DFT results

1. GaAlPt2NiTi [Pmm2], Pmm2 ordered phase, 50% dissimilar pairs: r²SCAN+rVV10 (remark: doubtful: it includes the strain energy of another functional's geometry) energy measured from that of the Pmm2 ordering with an unlike-pair fraction of 0% -5.532 meV/atom